Simulation summary

Formula	Case	Theory	Remark	Initial-state Ga 1s core-level shift (CLS) from the mean Ga binding energy in the defect-free film [eV]	Initial-state contribution to the Ga 1s binding energy shift, referenced to the same atom with no defect present [eV]
amorphous Ga2O3	Ga atom (neighbours O at 1.89, 1.93, 1.96 and 2.01 Å; H at 1.66 Å; nearest metal Ga at 2.68 Å; 1.66 Å from the defect) at interstitial H (charge -1; as H on metal; nearest metals Ga at 1.7 Å, Ga at 1.9 Å, Ga at 2.8 Å, Ga at 3.2 Å and Ga at 3.3 Å)	r²SCAN	not checked against measurements; a learned potential made the glass; usually not the lowest form at this charge; without the cell's charged background, about 0.2 eV higher per unit of positive charge; with the core hole its sign may differ	-0.33	-0.49
amorphous Ga-Zn-O with Ga:Zn = 2:1	Ga atom (bonded to 4 O; 3.69 Å from the defect) at an O vacancy holding two H (charge 0; as two H on metals; the missing O was bonded to 2 Ga and 1 Zn; nearest metals Ga at 1.7 Å, Ga at 1.9 Å, Zn at 2.0 Å, Zn at 3.0 Å and Ga at 3.1 Å)	r²SCAN	not checked against measurements; a learned potential made the glass; with the core hole its sign may differ	-0.15	0.04
amorphous In-Ga-Zn-O (In:Ga:Zn = 3:2:1)	Ga atom (bonded to 4 O; 3.34 Å from the defect) at interstitial H (charge -1; as H on metal; nearest metals In at 1.8 Å, In at 1.9 Å, In at 2.7 Å, In at 3.0 Å and Zn at 3.2 Å)	r²SCAN	not checked against measurements; a learned potential made the glass; usually not the lowest form at this charge; without the cell's charged background, about 0.2 eV higher per unit of positive charge; with the core hole its sign may differ	-0.11	-0.14
amorphous Ga-Zn-O with Ga:Zn = 5:1	Ga atom (bonded to 5 O; 3.82 Å from the defect) at interstitial H (charge -1; as a hydroxyl; nearest metals Zn at 2.5 Å, Ga at 2.5 Å, Ga at 2.5 Å, Ga at 2.6 Å and Ga at 2.8 Å)	r²SCAN	not checked against measurements; a learned potential made the glass; metals trap two of the electrons; includes a lasting rearrangement of the glass; without the cell's charged background, about 0.2 eV higher per unit of positive charge; with the core hole its sign may differ	0.04	0.17